[one-shot HSE06 on r²SCAN+rVV10 orbitals and geometries] free-standing (010) slab of polar orthorhombic (Pca21) HfO₂ with 8 cation layers, polar axis c, bare (remark: not checked against measurements; the k-mesh can miss a band edge): electron affinity (from the bulk band edge, mean of both faces) = 2.30 eV
[r²SCAN+rVV10] N₂O on clean Ru(0001), coverage 0.99 per nm², intact (remark: at best metastable, as a reacted form is lower in r2SCAN+rVV10): shortest bond from adsorbate N to surface Ru = 1.99 Å, shortest bond from adsorbate O to surface Ru = 2.06 Å, largest change in N-N bond length on adsorption = 0.236 Å, largest change in N-O bond length on adsorption = 0.187 Å
[PBE0-D3(BJ)//ωB97X-D3(BJ)] gas-phase electron-impact dissociative ionization AsBr₃ + e⁻ → Br⁺ + AsBr₂ + 2e⁻ (remark: not checked against measurements): thermochemical threshold energy at 0 K = 14.32 eV
[transition-state theory on r²SCAN+rVV10] a-Si₃N₄ slab terminated by NH₂ (4.3 nm⁻²) and NH (4.3 nm⁻²), reaction C5H7O2* + H* → Hacac at a full inhibitor layer of acetylacetone (enol) (bound by Hacac + NH2* → C5H7O2* + NH3; 3.4 per nm²), 1.16 nm² cell (remark: this method missed its lab check on layers' densities and losses; a higher saddle may lie on the way; from a constrained structure, not a true saddle; its edge-sharing tetrahedra may be unusually reactive; one patch of a glass that a learned potential made; the slab has a lower form; with estimated vibrations): Arrhenius activation energy of the forward reaction (250 °C) = 4.27 eV, log10 of the prefactor of the forward reaction in s⁻¹ (250 °C) = 13.5, log10 of the rate constant of the forward reaction in s⁻¹ (250 °C) = -27.7
[DFT (LDA)] Hf-alloyed SrTiO₃ perovskite with 1 Hf on the Ti sublattice per 4 formula units, (001) film clamped to the lattice of SrMoO3, space group P1 (remark: not checked against measurements; for one orientation of the dopants): strain energy relative to the stress-free cell = 8.0 meV per formula unit, mean in-plane stress (positive if tensile) = 2.0 GPa, imposed biaxial strain (positive if tensile) = 0.41 %
[B2GP-PLYP-D3(BJ)//ωB97X-D3(BJ)] gas-phase dissociative ionization e⁻ + Ta(NtBu)(NH2)3 → Ta(NH2)3⁺ + NtBu + 2 e⁻ (remark: not checked against measurements): thermochemical threshold energy at 0 K = 11.99 eV
[ωB97M-V//ωB97X-D3(BJ)] gas-phase dissociative electron attachment e⁻ + Ru(MeCp)H → RuH + MeCp⁻ (remark: not checked against measurements): thermochemical threshold energy at 0 K = 2.12 eV
[scalar-relativistic ωB97M-V] pair of neutral Al and Hg atoms in vacuum, lowest electronic state found, classical scattering by the repulsive part of the potential, by centre-of-mass energy (remark: not checked against measurements): momentum-transfer cross section (at 100 eV) = 4.10 Å², momentum-transfer cross section (at 300 eV) = 2.52 Å², momentum-transfer cross section (at 1000 eV) = 1.30 Å², momentum-transfer cross section (at 3000 eV) = 0.652 Å²
[binary-encounter-Bethe (BEB) theory on Hartree-Fock orbitals with an ωB97M-V threshold] gaseous SnF(OH), name: fluoro(hydroxo)tin (remark: not checked against measurements): total electron-impact ionization cross section at 12 eV = 0.182 Å², total electron-impact ionization cross section at 15 eV = 0.693 Å², total electron-impact ionization cross section at 20 eV = 1.91 Å², total electron-impact ionization cross section at 30 eV = 3.85 Å², total electron-impact ionization cross section at 50 eV = 5.52 Å², total electron-impact ionization cross section at 70 eV = 6.02 Å²
[CCSD(T)//PBE0-D3(BJ)] the gas-phase reaction MnCp(CO)2(py) → MnCp(CO)(py) + CO, py: pyridine (remark: a ground state's spin is unsure): bond dissociation enthalpy at 298 K = 183.0 kJ/mol
[ωB97X-D3(BJ)] gaseous ScF3, name: scandium trifluoride: harmonic wavenumber (mode 1 of 6 in ascending order) = 95 cm-1, harmonic wavenumber (mode 2 of 6 in ascending order) = 162 cm-1, harmonic wavenumber (mode 3 of 6 in ascending order) = 165 cm-1, harmonic wavenumber (mode 4 of 6 in ascending order) = 626 cm-1, harmonic wavenumber (mode 5 of 6 in ascending order) = 721 cm-1, harmonic wavenumber (mode 6 of 6 in ascending order) = 722 cm-1
[r²SCAN+rVV10] tetragonal P42/nmc ZrO₂, clamped to the polar phase's (111) plane at +3% biaxial strain, in its own lowest orientation (remark: the tetragonal cell is distorted, and is tetragonal only on average; the atoms moved further after the cell was relaxed, which leaves some stress): density = 5.907 g/cm³, effective polar phonon frequency = 249 cm-1